Q: What does PBEsol on HSE06 geometries give for Cu on Zn's site next to N on O's site in wurtzite ZnO in P63mc (charge -1, spin 1/2, about C3v symmetry, nucleus: Cu with 1 N at 1.87 Å and 3 O at 2.04 Å, part of the defect and with the most spin) (remark: transition-metal guests' couplings missed their lab check; much of the isotropic part may be the PAW potential's error; the orbital term is left out, and may be large)?
A: The isotropic hyperfine coupling constant a_iso for ⁶³Cu is 104 MHz.